Simulation summary

LAK on r2SCAN geometries predicts that a Ga atom (neighbours O at 1.79, 1.83, 1.88 and 1.89 Å; nearest metal Ga at 3.08 Å; 4.19 Å from the defect) at interstitial H (charge 0; as H on metal; nearest metals Zn at 1.7 Å, Zn at 2.7 Å, Zn at 2.8 Å, Ga at 2.9 Å and Zn at 3.0 Å) in amorphous InGaZnO4 (a-InGaZnO4) (remark: a learned potential made the glass; the isotropic part lacks core polarization; this form is never the stable one in HSE06) has an isotropic hyperfine coupling a_iso of gallium-69 of 12.7 MHz, a smallest-magnitude principal component of the ⁶⁹Ga HFC tensor of 8.5 MHz, an intermediate-magnitude ⁶⁹Ga A-tensor principal component of 8.9 MHz and a largest-magnitude ⁶⁹Ga A-tensor principal component of 20.6 MHz. HSE06 on r2SCAN geometries predicts that a Ga atom (neighbours O at 1.80, 1.83 and 1.84 Å; nearest metal Ga at 2.59 Å; 1.89 Å from the defect) at an O vacancy holding one H (charge 0; as H on metal; the missing O was bonded to 3 Ga; nearest metals Ga at 1.9 Å, Ga at 1.9 Å, Ga at 2.0 Å, Ga at 3.6 Å and Zn at 3.7 Å) in gallium zinc oxide (amorphous, 5 Ga per 1 Zn) (remark: not checked against measurements; a learned potential made the glass; this method's Ga and In couplings were 30 to 70% too small in two measured radicals; the isotropic part lacks core polarization; this form is never the stable one in HSE06) has an isotropic hyperfine coupling a_iso of gallium-69 of 1187 MHz, a smallest-magnitude principal component of the ⁶⁹Ga HFC tensor of 1129 MHz, an intermediate-magnitude ⁶⁹Ga A-tensor principal component of 1132 MHz and a largest-magnitude ⁶⁹Ga A-tensor principal component of 1299 MHz. HSE06 on r2SCAN geometries gives a Ga atom (neighbours O at 1.86, 1.89, 1.95, 1.95 and 1.99 Å; nearest metal Ga at 2.81 Å; 4.81 Å from the defect) at an O vacancy (charge +1; the missing O was bonded to 2 Ga and 1 Zn; nearest metals Zn at 1.9 Å, Ga at 2.1 Å, Ga at 2.3 Å, Ga at 3.5 Å and Zn at 3.8 Å) in gallium zinc oxide (amorphous, 2 Ga per 1 Zn) (remark: not checked against measurements; a learned potential made the glass; this method's Ga and In couplings were 30 to 70% too small in two measured radicals; the isotropic part lacks core polarization; this form is never the stable one in HSE06) an isotropic hyperfine coupling a_iso of gallium-69 of 35.2 MHz, a smallest-magnitude principal component of the ⁶⁹Ga HFC tensor of 32.9 MHz, an intermediate-magnitude ⁶⁹Ga A-tensor principal component of 33.1 MHz and a largest-magnitude ⁶⁹Ga A-tensor principal component of 39.6 MHz.